Calculated properties

triclinic C9H6O7Sr [P-1, no. 2]; r2SCAN+rVV10; electron occupation of the 1s subshell per hydrogen atom 0.5; centre of gravity of the occupied H 1s states with respect to the top of the valence band -6.12 eV; electron occupation of the 2p subshell per carbon atom 2.5; centre of gravity of the occupied C 2p states with respect to the top of the valence band -4.77 eV; electron occupation of the 2p subshell per oxygen atom 4.8; centre of gravity of the occupied O 2p states with respect to the top of the valence band -3.17 eV